Simulation summary

gas-phase dissociative ionization e⁻ + GeMe3(SiH3) → GeMe3 + SiH3⁺ + 2 e⁻ / B2GP-PLYP-D3(BJ)//ωB97X-D3(BJ) (remark: not checked against measurements) / thermodynamic threshold (T = 0 K) 11.17 eV
gas-phase reaction Al(CH3)3 → Al(CH3)2 + CH3 / RPBE//PBE0-D3(BJ) (remark: not checked against measurements) / ΔH_rxn at 298 K 306.6 kJ mol⁻¹
vacuum-separated ZrO2 (101) slab containing 5 cation planes and constructed from the tetragonal structure (space group P42/nmc), indexed on a 3.6 × 3.6 × 5.2 Å cell, with 2 × (O replaced by 2 F) on each face per 45 Å² cell / r2SCAN+rVV10 (remark: not checked against measurements) / deviation of the cation interplanar spacing d_1,2 from its bulk value (planes indexed from the surface, averaged over the two film surfaces) 2.4 % / deviation of the cation interplanar spacing d_2,3 from its bulk value (planes indexed from the surface, averaged over the two film surfaces) 1.0 %
amorphous In-Ga oxide (In:Ga = 1:2), nearest metal to an H on metal at an O vacancy holding one H (charge -1; with two electrons trapped on metals) / DFT (r2SCAN) (remark: such values missed their lab check; a learned potential made the glass; some sites may ionize in a larger cell; most sites are probably less stable than at charge +1) / site-averaged magnitude of the ⁷¹Ga NMR quadrupolar coupling C_Q (4 such Ga sites) 23.3 MHz / minimum magnitude of C_Q(⁷¹Ga) over 4 such Ga sites 13.6 MHz / highest gallium-71 quadrupolar coupling magnitude C_Q across 4 sites where the atom is gallium 35.8 MHz / standard deviation (1σ) of the magnitude of the ⁷¹Ga quadrupolar coupling constant C_Q over 4 sites where that atom is Ga 9.3 MHz
aluminum (Fm-3m, #225), freestanding 0.69 nm (111) film, 3 atomic layers, with 7.3 F atoms/nm² adsorbed in an ordered layer on the top face / DFT (r2SCAN) (remark: partly reconstructed from the ideal cut) / adsorption height of F relative to the highest film atom 1.24 Å / smallest F adatom–Al nearest-neighbour separation 1.87 Å
rutile-structured TiO2 with Ti-site Ge substitution (1 in 8 f.u.), (001) film at 0% biaxial strain, space group C2/m, the ideal rutile cell's axes a ≤ b / DFT (LDA) (remark: not checked against measurements) / unit cell parameter a 4.533 Å / unit cell parameter b 4.533 Å / c-axis length 2.916 Å / cell volume divided by the number of formula units 29.95 Å^3 / maximum deviation from 90° of the angles between lattice vectors 0.1 degrees
amorphous ternary oxide containing indium and zinc in a mole ratio of 1 to 1, In atom (bonded to 5 O at 2.03 to 2.21 Å), defect-free, quenched sample 3 / HSE06 on r2SCAN geometries (remark: such values missed their lab check, which had only other elements; a learned potential made the glass) / C_Q(¹¹⁵In) -123 MHz
OH-containing amorphous SiO2 (OH/Si molar ratio 1/6, cell composition Si36O75H6), one CH4 molecule, at one cell's bottleneck, in a ring of 10 Si and 10 O atoms, centred 0.72 Å from the nearest atom of the undisturbed glass, closest contact H to H 1.77 Å, at the transition state / r2SCAN+rVV10 (remark: the glass is a bond-switching model) / net Bader charge on the molecule 0.00 e / maximum bond length in the molecule 1.088 Å / largest single-atom displacement of the glass network 1.77 Å / ΔE_strain of the amorphous host 1.54 eV